Computed values

At the RS-DDH level, Ba1 H3 N3 Sr5 in P31m shows a computed VBM–CBM gap of 3.03 eV.
According to HSE06, a lutetium substitutional on yttrium (12-fold site) in Te1 Y8 in P-62m (1/24 substitution) has a mean density of states in a window of roughly ±0.4 eV centred on EF of 0.837 states/eV per atom.
According to LDA, Ga1 Sc5 Te4 in I4/m has a mean density of states in a window of roughly ±0.2 eV centred on EF of 0.530 states/eV per atom.
According to PBEsol+DMFT, Mn4 Nb1 Zr1 in F-43m has a long-time d-shell moment in the paramagnet (maximum over sites) of 0.790 μ_B and a max. instantaneous d moment of 2.163 μ_B.
According to r2SCAN, the (101) La1 Mg5 Sr4 surface in P4/mmm (12.0 Å thick film) has a mean density of states in a window of roughly ±0.2 eV centred on EF of 1.022 states/eV per atom.
According to PBEsol, a chromium substitutional on cobalt in Co2 Fe1 In1 N1 in P2/m (1/12 substitution) has a substitution energy of -0.24 eV.
At the PBEsol level, a palladium substitutional on platinum in Pt1 Zn3 in I4/mmm (1/9 substitution) shows a mean density of states in a window of roughly ±0.4 eV centred on EF of 0.228 states/eV per atom.
According to r2SCAN+D3(BJ), a neutral Br vacancy (1-fold site) in TeBr4 in C2/c (30-atom cell, Te-rich) has a formation enthalpy of 0.66 eV.
At the r2SCAN level, a sulfur substitutional on oxygen (site 1 of 4) in B2 Cs1 O6 Ta1 in Pmn2_1 (1/24 substitution) shows a computed widest band gap in the vicinity of the Fermi level of 3.101 eV and a computed electronic gap between occupied and empty levels of 3.101 eV.
According to RPA@r2SCAN, Ir1 Rh2 Ti1 in P4/mmm has an energy of mixing ΔE_mix (reference states: TiIr3 and TiRh3, both in space group Pm-3m) of 1.365 meV atom⁻¹.
According to PBEsol, the (101) Co4 Cu1 Ti5 surface in P4/mmm (11.5 Å thick film) has a surface formation energy of 2.58 J m⁻².
At the SevenNet-l3i5+D3(BJ) (machine-learned potential) level, the (11-20) Ca1 Ge1 O3 surface in R-3 (7.7 Å thick film) shows a surface formation energy of 1.06 J m⁻².
At the HSE06 level, a chlorine substitutional on fluorine (site 1 of 3) in Bi1 F5 Ni1 in C2/c (1/20 substitution) (remark: not the ground state) shows a computed widest band gap in the vicinity of the Fermi level of 4.702 eV, a computed electronic gap between occupied and empty levels of 4.702 eV, a total spin magnetic moment of the cell of 8 μ_B and a maximum atom-resolved spin moment of 1.802 μ_B.
At the GAM level, a sulfur substitutional on oxygen (site 1 of 4) in Co1 O7 P2 in C2 (1/21 substitution) shows a total spin magnetic moment of the cell of 13 μ_B and a maximum atom-resolved spin moment of 3.055 μ_B.
At the r2SCAN+SOC level, a neutral H interstitial in Ge4Si3 in I-4m2 (28-atom cell, Si-rich) (remark: doubtful: it includes the strain energy of another functional's geometry) shows a formation enthalpy of 1.71 eV.
According to HSE06, a neutral hafnium-on-aluminum antisite in Al1 Ge7 Hf4 in C2 (supercell size: 48 atoms, reference: pure elements) (remark: doubtful: it includes the strain energy of another functional's geometry) has a formation enthalpy of 1.57 eV.